DFT results

[HSE06] Cu₂TiF₆ (P-31m): density ρ = 4.320 g/cc, mean nearest-neighbour distance = 1.961 Å, unit cell dimension a = 5.201 Å, lattice parameter c = 4.741 Å, avg. distance from Cu to its 6 NNs = 2.243 Å
[r2SCAN] ordered In₀.₂₅Al₀.₇₅P₀.₅Sb₀.₅ (R3m), (11-20) slab, 6.3 Å thick film: CBM depth below vacuum = 4.78 eV